Calculations on a Sc-for-Y substitution (ScY) in rhombohedral ZrYHCl [No. 160] (1/7 substitution) with GGA-PBEsol yield an electronic density of states near the Fermi level (within about 0.4 eV) of 0.874 states/eV per atom.

Calculations on a neutral Fe-on-Al antisite in Fe2PdAl2B2 [Cmmm] (35-atom cell) with HISS yield an electronic density of states near the Fermi level (within about 0.4 eV) of 0.171 states/eV per atom, a spin polarization around the Fermi energy of -3.30 %, a M_tot per cell of 23.62 μB and a largest single-site spin moment (m_max) of 3.288 μB.

Calculations on a Bi-for-Mn substitution (Bi_Mn) in monoclinic V3Mn2O8 [No. 12] (1/4 substitution) with r²SCAN yield an electronic density of states near the Fermi level (within about 0.4 eV) of 0.266 states/eV per atom, a spin polarization around the Fermi energy of 99.62 %, a M_tot per cell of 22 μB and a largest single-site spin moment (m_max) of 4.295 μB.

Calculations on an Au-for-Zn substitution (AuZn) (12-fold site) in monoclinic Zn8Cu4Ag [No. 12] (1/16 substitution) with r²SCAN+SOC yield an electronic density of states near the Fermi level (within about 0.4 eV) of 0.231 states/eV per atom.

With r²SCAN+SOC, we obtain for V substituting for Zr in Sr2ZrAlO6 [Fm-3m] (1 in 4) an electronic density of states near the Fermi level (within about 0.4 eV) of 0.398 states/eV per atom.

Calculations on orthorhombic Al3Pt5 [No. 55] with HSE yield an electronic density of states near the Fermi level (within about 0.4 eV) of 0.232 states/eV per atom.

With r²SCAN+D3(BJ)+SOC, we obtain for a neutral interstitial H atom (H_i) in tetragonal Ga2YSb [No. 123] (32-atom simulation cell) an electronic density of states near the Fermi level (within about 0.4 eV) of 0.339 states/eV per atom.

Calculations on a neutral Ta-on-Si antisite (site 3 of 4) in TaSi2C3 [Cm] (36-atom cell) with GGA-PBEsol yield an electronic density of states near the Fermi level (within about 0.4 eV) of 0.330 states/eV per atom.